Calculated properties

LDA predicts that tetradymite (Bi2Te2S) in R-3m, #166 (-3% strain along [11-20], no Poisson relaxation) has an elastic strain energy of 8.188 meV atom⁻¹ and a uniaxial stress (tension positive) of -2.997 GPa.

PET-OMat-S (machine-learned potential) predicts that ε-Ti2N (ε_[110] = +0.75%, uniaxial) has an elastic strain energy of 0.694 meV atom⁻¹ and a uniaxial stress (tension positive) of 1.962 GPa.

r²SCAN gives Ga3AlN4 in P3m1, #156 (-1.2% (0001) biaxial strain) an elastic strain energy of 4.910 meV atom⁻¹ and a direction-averaged in-plane stress σ_ip (positive for tension) of -5.751 GPa.

r²SCAN gives BaSr2CaSe4 in P2/m, #10 (-3% strain along [100], no Poisson relaxation) (remark: doubtful: two programs disagree under PBEsol) an elastic strain energy of 7.370 meV atom⁻¹.

r²SCAN gives HfSnO4 in I-4m2, #119 (+1.6% (110) biaxial strain) an elastic strain energy of 3.958 meV atom⁻¹ and a direction-averaged in-plane stress σ_ip (positive for tension) of 3.018 GPa.

GGA-PBEsol gives fluorite-type SrCl2 (-4.5% (001) biaxial strain) an elastic strain energy of 31.92 meV atom⁻¹ and a direction-averaged in-plane stress σ_ip (positive for tension) of -4.240 GPa.

MEAM (force field) predicts that L12 PtNi3 in Pm-3m, #221 (-1% (110) biaxial strain) has an elastic strain energy of 2.764 meV atom⁻¹ and a direction-averaged in-plane stress σ_ip (positive for tension) of -3.732 GPa.

PET-OMAD-S+D3(BJ) (machine-learned potential) gives Al3AsSb2 in I-4m2 (-3.6% biaxial strain in the (001) plane, other dimensions held) an elastic strain energy of 30.41 meV atom⁻¹ and a direction-averaged in-plane stress σ_ip (positive for tension) of -5.590 GPa.

r2SCAN+D4+SOC predicts that Cu2ZnSiS2Te2 in C2, #5 (-0.75% (001) biaxial strain) has an elastic strain energy of 0.842 meV atom⁻¹ and a direction-averaged in-plane stress σ_ip (positive for tension) of -0.840 GPa.

WC gives 3C-SiC in F-43m (+1% biaxial strain in the (111) plane, other dimensions held) an elastic strain energy of 3.711 meV atom⁻¹ and a direction-averaged in-plane stress σ_ip (positive for tension) of 5.797 GPa.

PET-MAD-S 1.6 (machine-learned potential) gives Pt3Cd in Pm-3m (-0.8% biaxial strain in the (001) plane) an elastic strain energy of 1.098 meV atom⁻¹ and a direction-averaged in-plane stress σ_ip (positive for tension) of -1.405 GPa.

GGA-PBEsol gives zinc blende GaN (sheared by +3% between the [110] and [001] axes) an elastic strain energy of 4.884 meV atom⁻¹ and a shear component of the stress tensor of 4.595 GPa.